First-principles data

## WNi3MgZn (space group I4/mmm)
GGA-PBEsol results
DOS within ~0.4 eV of E<sub>F</sub>: 0.537 states/eV per atom
VRH shear modulus G: 82.65 GPa
polycrystalline Young's modulus (Hill): 212.2 GPa
maximum phonon frequency at Γ (simulation cell): 337.0 1/cm
mixing enthalpy with respect to P4/mmm WNi<sub>3</sub>Zn<sub>2</sub> and P4/mmm WNi<sub>3</sub>Mg<sub>2</sub>: -14.92 meV/atom
Poisson's ratio (Hill): 0.284

## Cu<sub>3</sub>AsSeS<sub>3</sub> (space group R3m)
r²SCAN+D4 results
DOS within ~0.4 eV of E<sub>F</sub>: 0.361 states/eV per atom
mixing enthalpy with respect to P-43m Cu<sub>3</sub>AsS<sub>4</sub> and P-43m Cu<sub>3</sub>AsSe<sub>4</sub>: 5.141 meV/atom

## BeCuAgSnTe<sub>4</sub> (space group I-4)
LDA results
DOS within ~0.4 eV of E<sub>F</sub>: 0.275 states/eV per atom

## Ta<sub>2</sub>NbRu<sub>6</sub>Pt<sub>3</sub> (space group C2/m), at a pressure of 2 GPa
r²SCAN+rVV10+SOC results
DOS within ~0.4 eV of E<sub>F</sub>: 0.675 states/eV per atom

## Cd7Se2Te5 (space group C2/m)
AM05 results
DOS within ~0.4 eV of E<sub>F</sub>: 0.302 states/eV per atom

## Sc3Hf (space group Immm)
HSE06 results
DOS within ~0.4 eV of E<sub>F</sub>: 1.248 states/eV per atom

## Nb<sub>2</sub>C (space group P-3m1)
r²SCAN+SOC results
DOS within ~0.4 eV of E<sub>F</sub>: 0.404 states/eV per atom

## BaNiRuGe<sub>2</sub> (space group F222)
HSE06 results
DOS within ~0.4 eV of E<sub>F</sub>: 0.246 states/eV per atom

## Fe3Co2 (space group Fmmm)
vdW-DF-cx results
DOS within ~0.4 eV of E<sub>F</sub>: 0.966 states/eV per atom
spin polarization near the Fermi level: -38.63 %
maximum local spin moment: 2.546 Bohr magnetons

## LaYCoNiSe<sub>6</sub> (space group R3)
rSCAN results
DOS within ~0.4 eV of E<sub>F</sub>: 0.498 states/eV per atom

## Hf<sub>2</sub>Nb<sub>2</sub>NiPd (space group P4mm)
rMS-RPBEl results
DOS within ~0.4 eV of E<sub>F</sub>: 0.796 states/eV per atom

## Ca<sub>2</sub>Rh<sub>3</sub>Pt<sub>2</sub>B<sub>4</sub> (space group Fmmm)
GGA-PBEsol results
DOS within ~0.4 eV of E<sub>F</sub>: 0.306 states/eV per atom
VRH shear modulus G: 66.53 GPa
polycrystalline Young's modulus (Hill): 176.4 GPa
Poisson's ratio (Hill): 0.326
polycrystalline P-wave velocity: 5.347 km/s
v<sub>t</sub> (polycrystal): 2.716 km/s

## Sr4RuN4 (space group C2/c)
r²SCAN results
DOS within ~0.4 eV of E<sub>F</sub>: 0.407 states/eV per atom
maximum phonon frequency at Γ (simulation cell): 640.6 1/cm

## Hf<sub>2</sub>ScCu<sub>3</sub>Al<sub>6</sub> (space group C2/m)
HSE06 results
DOS within ~0.4 eV of E<sub>F</sub>: 0.300 states/eV per atom
maximum phonon frequency at Γ (simulation cell): 380.8 1/cm
mixing enthalpy with respect to P4/mmm HfCuAl<sub>2</sub> and P4/mmm ScCuAl<sub>2</sub>: -5.335 meV/atom

## Ag<sub>5</sub>Si (space group Amm2)
WC results
DOS within ~0.4 eV of E<sub>F</sub>: 0.326 states/eV per atom

## Ta<sub>4</sub>NiIr<sub>7</sub> (space group C2/m), biaxially strained by +2% in the (001) plane
OFR2 results
DOS within ~0.4 eV of E<sub>F</sub>: 0.594 states/eV per atom

## ordered ScNi<sub>4</sub>Al<sub>0.5</sub>In<sub>0.5</sub> (space group Immm)
HSE06 results
DOS within ~0.4 eV of E<sub>F</sub>: 0.440 states/eV per atom
VRH shear modulus G: 62.09 GPa
polycrystalline Young's modulus (Hill): 162.9 GPa
maximum phonon frequency at Γ (simulation cell): 453.7 1/cm
Poisson's ratio (Hill): 0.312
polycrystalline P-wave velocity: 5.670 km/s

## Ti4MoPt (space group P4/mmm)
r²SCAN+rVV10 results
DOS within ~0.4 eV of E<sub>F</sub>: 1.173 states/eV per atom

## CrAu3 (space group Pm-3m)
HSE03 results
remark: not the ground state
DOS within ~0.4 eV of E<sub>F</sub>: 0.338 states/eV per atom
maximum local spin moment: 4.231 Bohr magnetons

## NbCo<sub>2</sub>Al<sub>3</sub> (space group P4/mmm)
LDA results
DOS within ~0.4 eV of E<sub>F</sub>: 0.528 states/eV per atom

## TaVCu<sub>6</sub>Zn<sub>4</sub> (space group I4/mmm), [110], [001] shear strain component = +1.2%
HSE06 results
DOS within ~0.4 eV of E<sub>F</sub>: 0.353 states/eV per atom
ΔE vs. the undeformed cell: 0.589 meV/atom
shearing stress (τ): 1.192 GPa

## WOCl3 (space group Cmcm)
LDA results
DOS within ~0.4 eV of E<sub>F</sub>: 0.575 states/eV per atom

## LaOsSi<sub>3</sub> (space group Fmm2)
rMS-RPBEl results
DOS within ~0.4 eV of E<sub>F</sub>: 0.352 states/eV per atom

## HfZrSb (space group C2/c)
HSE06 results
DOS within ~0.4 eV of E<sub>F</sub>: 0.492 states/eV per atom
mixing enthalpy with respect to I4/mmm Zr<sub>2</sub>Sb and I4/mmm Hf<sub>2</sub>Sb: -3.563 meV/atom